Calculated properties

compound	space group	case	theory	remark	result
Li3AsO4	No. 31	-	r2SCAN	signs depend on the cell's orientation	d15 5.1 pC/N; d24 6.0 pC/N; d31 3.7 pC/N; d32 3.3 pC/N; d33 -7.6 pC/N
Sr4GaRuO8	Cmmm	at 600 K	r2SCAN	-	grain-interior phonon thermal conductivity parallel to a at 100 nm grain size 2.3 W/mK; κ_L along b in a single 100 nm grain 1.9 W/mK; lattice thermal conductivity along the c axis within a single 100 nm grain 2.3 W/mK
Nb2BaO6	No. 20	-	r2SCAN	-	wavenumber of the most intense infrared band 606 cm⁻¹; infrared intensity I_IR of the strongest IR-active phonon 2309 km/mol; summed IR intensity ΣI_IR 15429 km/mol; frequency of the highest polar LO mode 902 cm⁻¹
PbK2P4O12	No. 82	-	r2SCAN	signs depend on the cell's orientation	electro-optical coefficient r13 3.34 pm/V; electro-optical coefficient r63 2.81 pm/V; electro-optical coefficient r41 1.58 pm/V; electro-optical coefficient r51 1.35 pm/V
Cu2SrSb2	No. 129	Sb 3d core level, reference: antimony, in space group 166	r2SCAN	-	BE relative to E_F 527.65 eV; chemical shift of the core level -0.55 eV; initial-state CLS -0.64 eV; screening contribution to ΔE_B 0.09 eV
Fe14O15	No. 2	-	r2SCAN+U	-	Fe RMS displacement per axis at 298 K 0.073 Å; O RMS displacement per axis at 298 K 0.077 Å
TaInBaO5	No. 15	n-type carriers	HSE06 + spin-orbit coupling	-	Seebeck coefficient (1e+18 cm⁻³ doping, 300 K) -399 uV/K; Seebeck coefficient (1e+19 cm⁻³ doping, 300 K) -209 uV/K; Seebeck coefficient (1e+20 cm⁻³ doping, 300 K) -67 uV/K
CaScSi3O8(OH)	P-1	-	r2SCAN	-	frequency of the highest polar LO mode 2982 cm⁻¹
tetragonal CsAuI3 perovskite	I4/mmm	electrons	r2SCAN + spin-orbit coupling	The undoped crystal's own electrons and holes change the coefficient by 10 μV/K or more up to 10¹⁸ per cm³ at 600 K and up to 10¹⁹ at 900 K, and the second set's often at heavier doping and lower temperature too. Those values hang on the gap, and on giving electrons and holes the same relaxation time. r2SCAN usually makes a gap too narrow. HSE06 gives these bands a gap of 0.73 eV	Seebeck coefficient (1e+18 cm⁻³ doping, 600 K) -296 uV/K; Seebeck coefficient (1e+19 cm⁻³ doping, 600 K) -362 uV/K; Seebeck coefficient (1e+20 cm⁻³ doping, 600 K) -175 uV/K; Seebeck coefficient (1e+21 cm⁻³ doping, 600 K) -44 uV/K
Hf3Ba4O10	No. 139	for T = 300 K	r2SCAN	-	κ_ph ∥ a 5.3 W/mK; κ_L,b 5.3 W/mK; κ_ph ∥ c 2.8 W/mK
Hf3GeO8	No. 121	-	r2SCAN	-	temperature coefficient of the valence band edge at 300 K (fixed lattice) 0.43 meV/K; fixed-lattice zero-point renormalisation of the valence band edge 262 meV; valence band edge shift at 300 K (fixed lattice) 336 meV
WMoS4	Cmm2	-	r2SCAN+rVV10	-	nonpolar reference energy per atom above the polar state 825 meV atom⁻¹
Ba3SeS2	No. 71	-	r2SCAN and r2SCAN+rVV10	-	high-frequency dielectric constant 4.54; lattice contribution to the static dielectric constant 8.04; n 2.13; double refraction 0.001; sub-bandgap reflectance 0.131; α_e 26.2 Å³ per formula unit
Sn2Al2Sr3	No. 71	-	HSE06 + spin-orbit coupling	-	σ_cc/τ at zero doping and T = 300 K 18 ×10¹⁸ per Ω m s; σ_cc/τ at zero doping and T = 600 K 17 ×10¹⁸ per Ω m s; σ_cc/τ at zero doping and T = 900 K 17 ×10¹⁸ per Ω m s
AlNaI4	No. 62	-	HSE06	-	high-frequency dielectric constant 3.35; n 1.83; double refraction 0.017; sub-bandgap reflectance 0.086; α_e 24.9 Å³ per formula unit
DyNaSe2	No. 166	-	r2SCAN and r2SCAN+rVV10	-	high-frequency dielectric constant 5.49; lattice contribution to the static dielectric constant 7.49; n 2.34; double refraction 0.301; sub-bandgap reflectance 0.162; α_e 14.3 Å³ per formula unit